Calculated properties

beta-Mn₂V₂O₇ in C2/m, (111) surface plane, outermost layer O, subsurface O | r²SCAN+U | surface energy γ 0.70 J/m²
ZrPd in Cmcm, (001) surface, ending in ZrPd over ZrPd | r²SCAN | surface energy γ 1.84 J/m²
TiNbN2 in P4/mmm, (110) surface, ending in TiNbN2 over TiNbN2 | r²SCAN | surface energy γ 1.31 J/m²
LuCu₂Si₂ in I4/mmm, (001) surface plane, outermost layer half a plane of Lu, subsurface Si | r²SCAN | surface energy γ 1.97 J/m²